Simulation summary

reduced-density amorphous InGaZnO4 (ρ = 5.53 g cm⁻³), O atom (bonded to 2 In and 2 Zn; to 2 In and 1 Zn without the defect; 3.33 Å from the defect) at an O vacancy (charge +2; the missing O was bonded to 2 In and 1 Ga; nearest metals In at 2.1 Å, In at 2.5 Å, Ga at 2.6 Å, Ga at 3.2 Å and Zn at 3.6 Å) | r²SCAN (remark: such values missed their lab check; a learned potential made the glass; includes a lasting rearrangement of the glass) | ¹⁷O quadrupole coupling C_Q (eQV_zz/h): 2.89 MHz | EFG asymmetry parameter η: 0.40